DFT results

Cs1 F2 Li1 [C2/c] by r²SCAN+rVV10 => crystal density 4.29 g/cc, ΔE vs. competing phases -4 meV/atom, E_coh per atom 4.11 eV per atom